Formula	Symmetry	Theory	B_0 [GPa]
Nd2CuSn6	Cmmm	DFT-r2SCAN	63
CdAl4As4S	R3m	r²SCAN+rVV10	74
Er4Sb3	I-43d	r²SCAN+rVV10	77
Ba2ZnO3	Pnma	DFT-r2SCAN	84
GeAs4Te7	P-3m1	r²SCAN+D4	35
TiNiOs	P6_3/mmc	DFT-r2SCAN	256
NaMgP	P4/nmm	DFT-r2SCAN	41
NbAl	Cmmm	DFT-r2SCAN	154
Ni3InN	Pm-3m	DFT-PBEsol	210
monoclinic KCrF3	-	r²SCAN+U	55
Ti3Mn2Rh	P4/mmm	DFT-r2SCAN	162
ScTi7Nb8C16	P-1	DFT-r2SCAN	280